A surface O atom (bonded to H and Hf, and to Al of the adsorbate; donating an H bond to O; level with the adsorbate-free surface's top heavy atom) beside intact adsorbed Al(NMe2)3 on hydroxylated monoclinic HfO2(-111), with 2.3 terminal OH and 2.3 bridging OH per nm² (coverage 0.76 per nm²) was studied in r2SCAN ΔSCF on r2SCAN+rVV10 geometries (remark: its lab check passed, but had no case like this), where its O 1s binding energy (referenced to the vacuum level of the adsorbate-free surface, calibrated to one measured line) equals 537.05 eV, its XPS chemical shift of O 1s from the substrate component equals 1.85 eV, its initial-state term of ΔEB(O 1s) relative to the substrate line equals 0.60 eV and its ΔBE_final(O 1s) vs. substrate peak equals 1.25 eV.